Simulation summary

Compound	System	Method	Remark	¹⁷O quadrupolar coupling constant C_Q [MHz]
low-density amorphous InGaZnO4 (5.24 g/cm³)	O atom (bonded to 2 In, 1 Ga and 1 Zn; 2.61 Å from the defect) at interstitial H (charge -1; as H on metal; nearest metals In at 1.8 Å, Zn at 2.7 Å, Zn at 2.7 Å, Ga at 2.9 Å and Ga at 3.3 Å)	HSE06 on r²SCAN geometries	such values missed their lab check; a learned potential made the glass; usually not the lowest form at this charge; the sign means little, as η is near 1	2.62
amorphous In-Zn-O with In:Zn = 2:1	O atom (bonded to 4 In; 3.52 Å from the defect) at interstitial H (charge -1; as a hydroxyl; nearest metals In at 2.3 Å, Zn at 2.3 Å, In at 2.4 Å, In at 2.5 Å and In at 2.9 Å)	LAK on r²SCAN geometries	such values missed their lab check; a learned potential made the glass; it may ionize in a larger cell; metals trap two of the electrons, and in HSE06 such forms are almost never as stable as charge +1; includes a lasting rearrangement of the glass	-3.04